Calculated properties

| crystal | space group | case | functional | adsorption energy of H2O by r2SCAN [eV] |
|---|---|---|---|---|
| (001)-oriented IrPt surface | P4/nmm | slab: large | r2SCAN | -0.39 |